Simulation summary

| Crystal | Symmetry | Theory | Remark | Result |
|---|---|---|---|---|
| Mg8Sc15NbO32 | R-3m | PBE0 | the magnetic order is undecided | largest atomic magnetic moment 0.89 Bohr magnetons; saturation magnetisation μ_0M_s 0.03 T |
| Tm2MoAl3 | R-3m, rhombohedral | r2SCAN | 4f moments left out; the magnetic order is undecided | largest atomic magnetic moment 0.18 Bohr magnetons; saturation magnetisation μ_0M_s 0.05 T; abs(P(E_F)) 5 %; FM stabilisation energy against the most favourable competing order 0.0 meV per magnetic atom |
| Ba15CaCu8O24 | C2, monoclinic | HSE06 | the magnetic order is undecided | largest atomic magnetic moment 0.62 Bohr magnetons; saturation magnetisation μ_0M_s 0.00 T; FM stabilisation energy against the most favourable competing order -136 meV per magnetic atom |
| CaMn3Al9 | C2/m | r2SCAN | - | largest atomic magnetic moment 2.83 Bohr magnetons; saturation magnetisation μ_0M_s 0.00 T; abs(P(E_F)) 0.00 %; FM stabilisation energy against the most favourable competing order -13 meV per magnetic atom |